Computed values

formula & symmetry & case & method & remark & result \\
\hline
monoclinic Ga$_2$O$_3$ & - & hydrogen–iron complex (H$_{\mathrm{i}}$–Fe$_{\mathrm{Ga}}$), charge 0, spin 2, on the Ga site with 6 O at a mean 2.00 Å, about C1 symmetry, nucleus: O with 2 Ga at 1.81 to 1.82 Å and 1 Fe at 1.99 Å, 1.99 Å from the atom with the most spin & r2SCAN on HSE06 geometries & - & e²qQ/h for ¹⁷O 5.81 MHz; local spin population from Voronoi analysis 0.073 electrons \\
cubic Y$_2$O$_3$ & Ia-3 & nitrogen–aluminum complex (NO–AlY), charge 0, spin 1/2, on the Y site with 6 O at a mean 2.28 Å, about C1 symmetry, nucleus: O with 4 Y at 2.23 to 2.34 Å, 3.14 Å from the atom with the most spin & r2SCAN on HSE06 geometries & - & e²qQ/h for ¹⁷O 0.88 MHz; local spin population from Voronoi analysis 0.022 electrons \\
monoclinic ZrO$_2$ & - & substitutional sulfur on the oxygen site (SO), charge -1, spin 1/2, on the O site with 3 Zr at a mean 2.09 Å, about C1 symmetry, nucleus: O with 4 Zr at 2.15 to 2.28 Å, 3.82 Å from the atom with the most spin & r2SCAN on HSE06 geometries & - & e²qQ/h for ¹⁷O -0.44 MHz; local spin population from Voronoi analysis 0.020 electrons \\
alpha-quartz SiO$_2$ & - & tin–hafnium complex (SnSi–HfSi), charge -1, spin 1/2, about C1 symmetry, nucleus: O with 1 Si at 1.59 Å and 1 Sn at 1.99 Å, 1.99 Å from the atom with the most spin & r2SCAN on HSE06 geometries & a lower, rearranged state exists & e²qQ/h for ¹⁷O -3.95 MHz; local spin population from Voronoi analysis 0.060 electrons \\
sapphire (Al$_2$O$_3$) & - & nitrogen–germanium complex (NO–GeAl), charge +1, spin 1/2, about C1 symmetry, nucleus: O with 3 Al at 1.89 to 2.01 Å and 1 Ge at 1.96 Å, 2.69 Å from the atom with the most spin & r2SCAN on HSE06 geometries & - & e²qQ/h for ¹⁷O 2.78 MHz; local spin population from Voronoi analysis 0.021 electrons \\
monoclinic HfO$_2$ & - & hydrogen–zirconium complex (H$_{\mathrm{i}}$–Zr$_{\mathrm{Hf}}$), charge 0, spin 1/2, about C1 symmetry, nucleus: O with 3 Hf at 2.13 to 2.26 Å and 1 Zr at 2.17 Å, 2.17 Å from the atom with the most spin & PBEsol on HSE06 geometries & this charge is never the stable one; the sign means little, as η is near 1 & e²qQ/h for ¹⁷O 0.47 MHz \\
hexagonal La2O3 & P-3m1 & Hf on La's site next to Y on La's site, charge 0, spin 1/2, about C1 symmetry, nucleus: O with 1 Y at 2.23 Å and 3 La at 2.34 to 2.59 Å, part of the defect, 4.9 Å from the atom with the most spin & HSE06 & the sign means little, as η is near 1 & e²qQ/h for ¹⁷O 0.93 MHz; asymmetry of the EFG tensor 0.92 \\
HfZrO$_4$ & Pc & tungsten–gallium complex (WHf–GaHf), polar orthorhombic phase, Hf and Zr in alternate (001) planes, charge 0, spin 1/2, about C1 symmetry, nucleus: O with 1 Ga at 2.07 Å, 2 Zr at 2.17 to 2.32 Å and 1 W at 2.21 Å, 2.21 Å from the atom with the most spin & r2SCAN on HSE06 geometries & - & e²qQ/h for ¹⁷O -1.86 MHz; local spin population from Voronoi analysis 0.030 electrons \\
rutile GeO$_2$ & P4$_2$/mnm & substitutional vanadium on the germanium site, charge -1, spin 1, about D2h symmetry, nucleus: O with 2 Ge at 1.84 to 1.85 Å and 1 V at 1.97 Å, 1.97 Å from the atom with the most spin, mean of 4 alike & HSE06 & the sign means little, as η is near 1 & e²qQ/h for ¹⁷O -6.28 MHz; asymmetry of the EFG tensor 0.99 \\
MgO & Fm-3m & Nb on Mg's site, charge 0, spin 3/2, about Oh symmetry, nucleus: O with 5 Mg at 2.02 to 2.12 Å and 1 Nb at 2.21 Å, 2.21 Å from the atom with the most spin, mean of 6 alike & r2SCAN on HSE06 geometries & - & e²qQ/h for ¹⁷O -0.60 MHz; local spin population from Voronoi analysis 0.105 electrons \\
InGaZnO4 & P2/m & N on O's site next to N on O's site, Ga and Zn ordered in rows, charge -1, spin 1/2, on the O site with 2 Ga and 2 Zn at a mean 2.03 Å and the O site with 2 Ga and 2 Zn at a mean 2.03 Å, about C1 symmetry, nucleus: O with 2 Ga at 1.87 to 2.19 Å and 2 Zn at 1.97 Å, 2.77 Å from the atom with the most spin & r2SCAN on HSE06 geometries & the sign means little, as η is near 1 & e²qQ/h for ¹⁷O -2.70 MHz \\
zircon-type HfSiO$_4$ & - & substitutional manganese on the hafnium site (MnHf), charge +1, spin 2, about Cs symmetry, nucleus: O with 1 Si at 1.66 Å and 1 Hf at 2.16 Å, 2.92 Å from the atom with the most spin & r2SCAN on HSE06 geometries & the ground state is unsure & e²qQ/h for ¹⁷O -9.89 MHz; local spin population from Voronoi analysis 0.610 electrons \\
anatase TiO$_2$ & - & substitutional vanadium on the titanium site, charge -1, spin 1, about C2v symmetry, nucleus: O with 2 Ti at 1.88 to 1.95 Å and 1 V at 1.97 Å, 1.97 Å from the atom with the most spin, mean of 2 alike & HSE06 & the sign means little, as η is near 1 & e²qQ/h for ¹⁷O -1.26 MHz; asymmetry of the EFG tensor 0.93 \\